Calculated properties

Task: estimate the PBEsol result for monoclinic NaLi2Y3S6 (C2/m) (remark: doubtful).
Answer: CBM effective mass 0.47 m_0